According to HSE, N on Si's site near the interface of pseudomorphic Si0.75Ge0.25 on Si(001) (Si0.75Ge0.25 side of interface 1, depth 2.4 Å, 4 Si first neighbours) (remark: one site in one model; this method missed its lab check) has a vertical transition level relative to the valence band maximum of Si0.75Ge0.25, q = 0 → -1 of 0.79 eV, an energy gained by relaxing the defect in charge state -1 from the geometry of charge state 0 of 0.19 eV, a vertical transition level relative to the valence band maximum of Si0.75Ge0.25, q = -1 → 0 of 0.30 eV, an energy gained by relaxing the defect in charge state 0 from the geometry of charge state -1 of 0.29 eV and a ΔQ (0/-1) of 2.3 amu^½ Å.